| Formula | Space group | System | Functional | Surface energy σ [J/m^2] |
|---|---|---|---|---|
| Zr3Tc2Ga3B(10-10) | P63/mcm, no. 193 | - | DFT (r2SCAN) | 1.71 |
| SrYPd2 | Pmmn | (001) surface | DFT (r2SCAN) | 0.37 |
| MgPtAu(311) | Cmmm, no. 65 | - | DFT (r2SCAN) | 1.22 |
| NaNi2Si2(103) | I4/mmm, no. 139 | no spin | DFT (r2SCAN) | 1.06 |
| dhcp La | P63/mmc | (0001) surface | DFT (PBE) | 0.70 |
| ZrVP(102) | Pnma, no. 62 | - | r²SCAN+rVV10 | 2.63 |
| CdBr(001) | I4/mmm, no. 139 | - | r²SCAN+rVV10 | 0.15 |
| NaPaIr2(111) | Fm-3m, no. 225 | - | DFT (r2SCAN) | 0.95 |
| NaCl-type ThN(311) | - | - | DFT (r2SCAN) | 1.54 |
| Sr12O11(110) | P4/mmm, no. 123 | - | r²SCAN+rVV10 | 0.64 |
| K2Sr2Ta3O10 | I4/mmm | (001) surface | DFT (r2SCAN) | 0.80 |
| LiY2Rh3(01-12) | R-3m, no. 166 | - | DFT (r2SCAN) | 1.42 |
| TmCu2Si2(103) | I4/mmm, no. 139 | - | DFT (r2SCAN) | 1.45 |
| perovskite CaNiH3(211) | - | no spin | r²SCAN+rVV10 | 1.18 |
| IrPtSi(102) | Pnma, no. 62 | - | DFT (r2SCAN) | 2.36 |
| Tl3AgO2F4(101) | P21/m, no. 11 | - | r²SCAN+rVV10 | 0.50 |